Q: What does LAK give for HfRuIrAl (space group F-43m, No. 216)?
A: The calculated energy band gap is 0.29 eV.

Task: estimate the HSE06 result for LiRhIn2 (space group Fm-3m, No. 225).
Answer: calculated energy band gap 0.00 eV

Q: What does HSE06 give for WMo2Cr (space group F-43m) (-0.75% biaxial strain in the (001) plane)?
A: The calculated energy band gap is 0.00 eV.

Task: estimate the vdW-DF2 result for Ga5AlAs2Sb4 (space group P3m1).
Answer: calculated energy band gap 0.00 eV

Q: What does r²SCAN+D3(BJ) give for antiperovskite Sc3InN (space group Pm-3m) (-1% uniaxial strain along [111])?
A: The calculated energy band gap is 0.00 eV.

Q: What does r²SCAN give for cubic BAs (space group F-43m) (+2% uniaxial strain along [001], other dimensions held)?
A: The calculated energy band gap is 1.24 eV.
Experimentally, unstrained BAs (zincblende, F-43m) has a band gap of 1.82 eV.

Task: estimate the r²SCAN result for CdHgZnSe3 (space group Pmm2, No. 25) (on the lattice of CdHgZnS3).
Answer: calculated energy band gap 0.83 eV

Q: What does DD-r²SCANH give for Cs2SrSn2Se2S2 (space group C2/m, No. 12)?
A: The calculated energy band gap is 2.06 eV.

Task: estimate the LDA result for In3Ga5Se5S3 (space group P3m1, No. 156) (+1.5% biaxial strain in the (0001) plane, other dimensions held).
Answer: calculated energy band gap 0.41 eV

Task: estimate the GGA-PBEsol result for Mg2PbSnS4 (space group P2/m, No. 10).
Answer: calculated energy band gap 0.50 eV

Task: estimate the r²SCAN result for InGaB2N4 (space group I-42m, No. 121) (-0.8% uniaxial strain along [001]).
Answer: calculated energy band gap 2.42 eV

Q: What does GGA-PBEsol give for Pb5SSe2Te2 (space group R3m, No. 160)?
A: The calculated energy band gap is 0.34 eV.